Si dangling bond (three O back-bonds) near the interface of nitrided SiO<sub>2</sub> on Si<sub>0.75</sub>Ge<sub>0.25</sub>(110), the Si<sub>0.75</sub>Ge<sub>0.25</sub> being strained to Si, 6.1 Å into the amorphous SiO2 from interface 1, total charge 0, reaction: Si• + HF → Si-F + H by LC-ωPBE (remark: one path at one site in one model; the released atom ends up bonded, not free; the reactants have a lower arrangement; not checked against measurements) => initial-state energy on the reaction path, measured from the bare neutral dangling bond and isolated HF -0.13 eV
a Si dangling bond (backed by three C) near the interface of SiO2 on 4H-SiC(1-100), 0.2 Å into the 4H-SiC from interface 1, total charge 0, reaction: Si• + HF → Si-F + H by hybrid DFT (HSE06) (remark: one path at one site in one model; the released atom ends up bonded, not free; not checked against measurements) => initial-state energy on the reaction path, measured from the bare neutral dangling bond and isolated HF -0.28 eV